DFT results

LaTaO4 [I-4m2], (100) surface, 6.0 Å film by PBEsol → surface energy σ 0.70 J/m^2